DFT results

Calculations on TiSi2 (Strukturbericht C54), (131) twin boundary, Al on Si site (one solute per 0.73 nm² of boundary, lattice parameters ordered a < b < c) with r2SCAN (remark: not checked against measurements) yield an impurity segregation energy at the most favourable site with respect to a substitutional lattice site in bulk TiSi2 (negative = exothermic) of -0.21 eV.